DFT results

OH-terminated α-cristobalite SiO$_{2}$(101) bearing 4.9 single Si–OH groups per square nanometer, C atom (in C3H7O2V; bonded to 3 H and C; one of 2 alike) of the adsorbed product of the step O-VO(OiPr)2* + H → O-VO(OiPr)* + iPrOH (earlier: VO(OiPr)3 binds at O-H and loses OiPr as iPrOH), 0.61 nm⁻² coverage | HSE06 ΔSCF on r²SCAN+rVV10 geometries (remark: not checked against measurements; the product may have lower forms) | core-level C 1s binding-energy shift (relative to C bonded to 3 H and C in gaseous VO(OiPr)3): -0.39 eV
fluorinated ($\bar{1}$11) facet of m-HfO$_{2}$ (θ_F = 18.3 nm⁻²), C atom (bonded to 3 H and N; 5.7 Å above the adsorbate-free surface's top heavy atom; one of 5 alike) of intact adsorbed HfCp(NMe2)3, 0.76 nm⁻² coverage | r²SCAN ΔSCF on r²SCAN+rVV10 geometries (remark: not checked against measurements; the surface is metastable, as it has a lower form; a bond of the surface opens) | C 1s CLS (reference: C bonded to 3 H and 1 N in CpHf(NMe2)3 gas): 1.55 eV | initial-state contribution to the C 1s core-level shift relative to C bonded to 3 H and N in gas-phase HfCp(NMe2)3: 2.21 eV | final-state contribution to the C 1s core-level shift relative to C bonded to 3 H and N in gas-phase HfCp(NMe2)3: -0.66 eV